Simulation summary

crystal & system & theory & remark & local cation–anion polar displacement normal to the interface at cation plane 2 [Å] & local cation–anion polar displacement normal to the interface at cation plane 3 [Å] & local cation–anion polar displacement normal to the interface at cation plane 4 [Å] & local cation–anion polar displacement normal to the interface at cation plane 5 [Å] & local cation–anion polar displacement normal to the interface at cation plane 6 [Å] & local cation–anion polar displacement normal to the interface at cation plane 7 [Å] \\
\hline
ferroelectric o-phase (Pca21) Hf$_{0.5}$Zr$_{0.5}$O$_2$ (001) layer between two grounded Mo (110) contacts & 8 cation planes thick, ordered alloy, bcc Mo strained to fit the film, abrupt single-domain model, polarization counted from cubic fluorite, with 1/2 O removed and 1/2 N added for each outermost cation at its top interface, polarized away from the top interface, planes counted from the interface that the polarization points away from & r2SCAN+rVV10 & not checked against measurements & 0.28 & 0.29 & 0.29 & 0.29 & 0.30 & 0.29 \\
(001)-oriented polar orthorhombic Hf$_{0.5}$Zr$_{0.5}$O$_2$ (space group Pca2_1) between short-circuited titanium-terminated TiN(111) electrodes & 8 cation planes thick, ordered alloy, rock-salt TiN strained to fit the film, abrupt single-domain model, polarization counted from cubic fluorite, planes counted from the interface that the polarization points away from & r2SCAN+rVV10 & not checked against measurements; the film became distorted at an interface & 0.25 & 0.26 & 0.26 & 0.26 & 0.26 & 0.18 \\